| formula | symmetry | system | method | remark | result |
|---|---|---|---|---|---|
| H$_{6}$NaOsY | F-43m, No. 216 | - | PBEsol | without LO-TO splitting | highest zone-center phonon frequency 1954 cm-1 |
| Ac$_{2}$Br$_{2}$SSe | P-4m2, No. 115 | +1.5% biaxial strain in the (001) plane | PBEsol | - | static dielectric constant 13.9 |
| AlInGa2S4Se2 | P1 | - | SevenNet-0+D3(BJ) (machine-learned potential) | - | bulk modulus 34 GPa |
| In2GaBBi2Sb2 | Pmm2 | - | PBEsol | - | elastic Debye temperature 184.9 K |